Simulation summary

[LAK] Hf2Ni2Au (P4/mbm), -3% (100) biaxial strain: computed VBM–CBM gap = 0.00 eV
[HSE06] RhAg3Cu4 (P2/m), +2.4% (001) biaxial strain: computed VBM–CBM gap = 0.00 eV
[vdW-DF] 1T-NbS2, under uniaxial strain of +2% in the [11-20] direction, other dimensions fixed: density of states within about 0.2 eV of the Fermi energy = 0.669 states/eV per atom, average electron speed at the Fermi level = 4.093 10⁵ m/s
[PBEsol] Y4SiPTe2 (Imma): bulk modulus B = 73 GPa
[GW (G0W0@HSE06)] In2Sb4O8BrCl (I4/mmm): computed direct band gap = 2.980 eV
[mBJ] CsSbF4 (C2) (remark: doubtful): directionally averaged hole effective mass (harmonic mean) = 5.896 m_e
[r²SCAN+D3(BJ)] HfZrSn2Se8 (P-1): volume per atom = 26.4 Å^3/atom
[HSE12] TlCuSe (P63/mmc), in the unit cell of KCuSe: strong-absorption onset (α = 10 μm⁻¹) = 2.288 eV, reflectance at 589 nm = 33.35 %, refractive index n (λ = 589 nm) = 3.716, optical extinction coefficient at a wavelength of 589 nm = 0.249, refractive index n (λ = 193 nm) = 1.813, optical extinction coefficient at a wavelength of 193 nm = 2.127
[r2SCAN] Ti3MoGa2 (Cmmm): density of states within about 0.2 eV of the Fermi energy = 0.355 states/eV per atom, Voigt–Reuss–Hill shear modulus = 72.71 GPa, E_Hill = 187.5 GPa, polycrystalline Poisson's ratio ν (Hill average) = 0.290, longitudinal sound velocity vl (polycrystalline) = 6.041 km/s, transverse acoustic velocity vT in polycrystalline form = 3.287 km/s
[PET-OMat-S (machine-learned potential)] ScBN2 (C2/m), +1% uniaxial deformation along [100]: volume per atom = 9.4 Å^3/atom
[HISS] TaIrCo4 (F-43m), -0.75% biaxial strain in the (001) plane (remark: doubtful: the cells may be in different spin or electronic states, so their differences needn't come from the stated change): magnetic moment = 1.32 μB per atom
[PBEsol] NaCaAs (F-43m), in the unit cell of NaCaP (remark: doubtful): directionally averaged hole effective mass (harmonic mean) = 2.944 m_e
[PET-OMAD-S (machine-learned potential)] CdGaBiTe (R3m): volume per atom = 32.9 Å^3/atom
[SevenNet-l3i5 (machine-learned potential)] ZnAl2SnO6 (R3), 100% unlike-species pairs, R3 ordering: volume per atom = 10.1 Å^3/atom
[PET-OMat-S (machine-learned potential)] Ta2PtSi2 (Immm): formation energy per atom = -0.59 eV per atom
[CHGNet 0.3.0 (machine-learned potential)] Mg2Cu (Fm-3m), in the unit cell of Mg2Ni (remark: without LO-TO splitting): highest-frequency Γ mode without LO–TO splitting = 218 1/cm